When Cd<sub>2</sub>SSe (I4<sub>1</sub>/amd) ((001) in-plane biaxial strain of -1.5%) is calculated with CHGNet 0.3.0 (machine-learned potential), the V/N is 22.4 Å³/atom. When intermetallic CsNa<sub>2</sub>Bi (Pmmn) is calculated with DFT (PBEsol), the V/N is 39.9 Å³/atom. We ran optB86b-vdW on LaY4Au (P4/mmm) and found that its V/N is 29.2 Å³/atom. When hafnium vanadium boride (HfV<sub>2</sub>B<sub>6</sub>) (P6/mmm) is calculated with MACE-MPA-0 (machine-learned potential), the V/N is 8.6 Å³/atom.